- Ba1 La1 S4 Sc2 Se2 Tl1 (0 1 -1) surface [#2]: r2SCAN surface energy 0.42 J/m2
- Pd2Hg [P-3m1], (01-11) surface: r2SCAN+rVV10 surface energy 1.09 J/m2
- Re1 Si2 W1 (20-23) surface [#187]: r2SCAN surface energy 2.53 J/m2
- CsCuHfTe3 [Cmcm], (010) surface: r2SCAN+rVV10 surface energy 0.34 J/m2
- Ag1 Bi4 Te2 (0001) surface [#156]: r2SCAN+rVV10 surface energy 0.25 J/m2
- TiFeSb [F-43m], (111) surface: r2SCAN surface energy 1.65 J/m2
- As1 Ru1 Se1 (1 0 0) surface [#4]: r2SCAN+rVV10 surface energy 1.20 J/m2
- Br1 Li1 (10-12) surface [#194]: r2SCAN surface energy 0.24 J/m2
- Ru3 Sb3 Sn4 (1 1 1) surface [#229]: r2SCAN surface energy 1.03 J/m2
- Be3 Te4 Zn1 (1 1 0) surface [#215]: r2SCAN+rVV10 surface energy 0.53 J/m2
- Ir1 O3 Sr1 (0 1 1) surface [#63]: r2SCAN surface energy 1.26 J/m2
- La6 Ni6 P17 (1 0 0) surface [#217], no spin: r2SCAN surface energy 1.16 J/m2
- Al1 As3 In3 Li1 Se2 (0 0 1) surface [#44]: r2SCAN+rVV10 (remark: may be polar) surface energy 0.99 J/m2
- Al1 Mo2 Tc3 W1 (1 0 7) surface [#129]: r2SCAN surface energy 2.90 J/m2
- Bi3 Cl1 S4 (1 0 0) surface [#11]: r2SCAN surface energy 0.13 J/m2
- Co1 Fe2 Ni3 Pt3 (2 0 -1) surface [#5]: r2SCAN surface energy 1.91 J/m2